Compound; Symmetry; Theory; Remark; Lowest Γ-point phonon frequency excluding acoustic modes (imaginary reported as negative) [1/cm]
YMn2Ga2; I4/mmm, No. 139; MACE-MPA-0 (machine-learned potential); not the ground state; 87.26
V3NP; I4/mcm, No. 140; MACE-MPA-0 (machine-learned potential); -; 92.23
Ba2IrAu; R3m; SevenNet-l3i5 (machine-learned potential); -; 53.53
RbSrSb; P63/mmc, No. 194; DFT-PBEsol; -; 63.37